Computed values

α-PbO [P4/nmm] by r²SCAN+rVV10 => nearest neighbours (Pb–O) 2.32 Å
stannite CuZn2GaSe4 [I-42m, tetragonal] by r²SCAN => nearest neighbours (Cu–Se) 2.42 Å, nearest neighbours (Ga–Se) 2.43 Å, nearest neighbours (Zn–Se) 2.45 Å
SnS [Cmc2_1, orthorhombic] by r²SCAN+rVV10 => nearest neighbours (Sn–S) 2.61 Å
perovskite MnVO3 [Pnma, orthorhombic] by r²SCAN => nearest neighbours (V–O) 1.90 Å, nearest neighbours (Mn–O) 2.06 Å
Sc4SbTe4 [C2/m, monoclinic] by r²SCAN+rVV10 => nearest neighbours (Sc–Sb) 2.89 Å, nearest neighbours (Sc–Te) 2.89 Å
rhombohedral InSe by r²SCAN+rVV10 => nearest neighbours (In–Se) 2.64 Å
Sb2Te5 [C2/m, monoclinic] by r²SCAN+rVV10 => nearest neighbours (Sb–Te) 2.84 Å, nearest neighbours (Te–Te) 3.03 Å
topaz-type Al2GeO4F2 by r²SCAN => nearest neighbours (Ge–O) 1.75 Å, nearest neighbours (Al–F) 1.82 Å
TiMn2P12 [C2/c, monoclinic] by r²SCAN => nearest neighbours (Mn–P) 2.19 Å, nearest neighbours (P–P) 2.19 Å, nearest neighbours (Ti–P) 2.56 Å
BaV8O16 [P-1, triclinic] by r²SCAN => nearest neighbours (V–O) 1.84 Å, nearest neighbours (Ba–O) 2.88 Å
D019 WIr3 by r²SCAN => nearest neighbours (Ir–Ir) 2.71 Å, nearest neighbours (W–Ir) 2.72 Å
beta-Li3TaO4 by r²SCAN => nearest neighbours (Ta–O) 1.88 Å, nearest neighbours (Li–O) 2.04 Å
BiMnO3 [C2/c] by r²SCAN => nearest neighbours (Mn–O) 1.93 Å, nearest neighbours (Bi–O) 2.23 Å
Mn2Al3 [P4_132, cubic] by r²SCAN => nearest neighbours (Mn–Mn) 2.45 Å, nearest neighbours (Mn–Al) 2.68 Å
Ba5V5O14 [C2/m, monoclinic] by r²SCAN+U => nearest neighbours (V–O) 1.69 Å, nearest neighbours (Ba–O) 2.62 Å
WMo3Se8 [P-6m2, hexagonal] by r²SCAN+rVV10 => nearest neighbours (Mo–Se) 2.53 Å, nearest neighbours (W–Se) 2.53 Å
Zn2TeSe [Cm, monoclinic] by r²SCAN+rVV10 => nearest neighbours (Zn–Se) 2.44 Å, nearest neighbours (Zn–Te) 2.60 Å
CaWO4 [I4_1/a, tetragonal] by r²SCAN => nearest neighbours (W–O) 1.79 Å, nearest neighbours (Ca–O) 2.44 Å
BaLa4Cu4FeO13 [P4/m, tetragonal] by r²SCAN => nearest neighbours (Cu–O) 1.87 Å, nearest neighbours (Fe–O) 1.96 Å, nearest neighbours (La–O) 2.47 Å, nearest neighbours (Ba–O) 2.95 Å
La2Fe2O7 [Fd-3m] by r²SCAN => nearest neighbours (Fe–O) 1.97 Å, nearest neighbours (La–O) 2.24 Å
Ca2BiO2(AsO4) [Cmc2_1, orthorhombic] by r²SCAN => nearest neighbours (As–O) 1.69 Å, nearest neighbours (Bi–O) 2.20 Å, nearest neighbours (Ca–O) 2.29 Å
Cu2NiSiO5 [C2/m, monoclinic] by r²SCAN+U => nearest neighbours (Si–O) 1.61 Å, nearest neighbours (Cu–O) 1.88 Å, nearest neighbours (Ni–O) 2.04 Å
AgNi(SO4)2 [R-3, rhombohedral] by r²SCAN => nearest neighbours (S–O) 1.46 Å, nearest neighbours (Ni–O) 1.96 Å, nearest neighbours (Ag–O) 2.73 Å
Cd5SeS4 [R3m, rhombohedral] by r²SCAN+rVV10 => nearest neighbours (Cd–S) 2.53 Å, nearest neighbours (Cd–Se) 2.61 Å